Calculated properties

With HSEsol, we obtain for BaSrO2 (No. 166) a theoretical E_g of 4.14 eV.
Calculations on KNb(CN)3 (P-6m2) with DFT-r2SCAN yield a theoretical E_g of 0.00 eV.
Calculations on Cs2Pt3S4 (Fmmm) with HSEsol yield a theoretical E_g of 2.62 eV.
With r²SCAN+rVV10, we obtain for Zr3N2Se2Br2 (No. 164) a theoretical E_g of 0.45 eV.